* monoclinic RbTlEr4Ta2W4O24 (P21): PBE0 (remark: 4f levels left out) calculated band-gap energy 6.56 eV
* monoclinic Ti8C3N4 (C2/m): isotropic Eliashberg theory in r²SCAN Tc (isotropic Migdal–Eliashberg) 0.0 K
* monoclinic Li2Ag4Te3 (P21/c): r²SCAN+D4 V/N 22.2 Å³/atom
* K2TaNbO6 (R3m), (11-20) surface: DFT (r2SCAN) surface energy per unit area 1.13 J/m²
* tetragonal AcTiO3 (I4/mcm): DFT (r2SCAN) enthalpy of formation -3.51 eV per atom
* rhombohedral Ca7ScAs2 (R-3m): DFT (r2SCAN) enthalpy of formation -0.60 eV per atom
* tetragonal ordered In0.5Al0.5Sb (I-42d), carriers: electrons: PBEsol, with HSE06's band energies (remark: not converged) electron mobility along the highest-mobility axis (full matrix elements) 9800 cm² V⁻¹ s⁻¹, basal-plane electron mobility (tetragonal, trigonal or hexagonal crystal) 9800 cm² V⁻¹ s⁻¹, electron mobility μn parallel to c (tetragonal, trigonal or hexagonal symmetry) 8800 cm² V⁻¹ s⁻¹, μ(m*_DOS/m0)^(3/2) for electrons 180 cm² V⁻¹ s⁻¹, electron transport relaxation time τe 430 fs
* BaBe5As2P2 (I-4m2), temperature: 300: Boltzmann equation in PET-MAD, on a structure that the potential relaxed and DFT didn't mean lattice thermal conductivity κL at 300 K (BTE, machine learning potential) 5.81 W m-1 K-1, largest principal value of the lattice thermal conductivity tensor at 300 K (machine learning interatomic potential, phonon BTE) 7.47 W m-1 K-1, lattice thermal conductivity along the least conductive direction at 300 K (BTE, machine-learned potential) 2.49 W m-1 K-1, ratio of maximum to minimum directional lattice thermal conductivity at 300 K from the Boltzmann transport equation with a machine learning interatomic potential 3.01, directionally averaged lattice thermal conductivity κL of the isotopically pure crystal at 300 K from the phonon BTE with an ML potential 5.82 W m-1 K-1, mean relative phonon linewidth at 300 K (BTE, machine-learning potential) 1.69 %
* rhombohedral ordered LiTa0.5Nb0.5O3 (R3): hybrid DFT (HSE06) calculated band-gap energy 5.17 eV
* Ca7LuPd8 (Pm-3m), spin-orbit: if heavy: the Boltzmann equation for a metal (r²SCAN, scaled by Ziman's formula, with PBEsol's spin-orbit correction) Ziman resistivity ρe-ph at T = 77 K (r²SCAN plus SOC correction, if any) 2.03 μΩ cm
* La3CuO (Pnma): DFT (r2SCAN) enthalpy of formation -1.28 eV per atom
* orthorhombic DyFeB4 (Pbam): DFT (r2SCAN) enthalpy of formation -0.60 eV per atom
* Tl2ReTcS4 (P1): r²SCAN+rVV10 enthalpy of formation -0.58 eV per atom
* Tl2Pb2Zr2TaNbO12 (Pm): DFT (r2SCAN) calculated band-gap energy 2.53 eV
* LaAcO2Te (Cmcm): DD-r²SCANH with spin-orbit coupling calculated band-gap energy 3.21 eV
* SrPt2O4 (P42/mmc): DFT (r2SCAN) modulus of rigidity 39 GPa, tensile modulus 97 GPa